When a Te-on-B substitution in c-BP (1/27 substitution) is calculated with DFT-LDA (remark: doubtful), the total spin moment per cell is 0.000 μB and the largest single-site spin moment (m_max) is 0.000 μB.